Calculated properties

With PBEsol, we obtain for a (0 1 0)-oriented surface of monoclinic In₂AsSb (Cm) (d_slab = 5.7 Å) a surface energy per unit area of 0.32 J m-2.
Calculations on rhombohedral Cu₄Al₃ (R3̄m) with PBEsol yield an average DOS within approximately ±0.2 eV of the Fermi level of 0.315 states/eV per atom.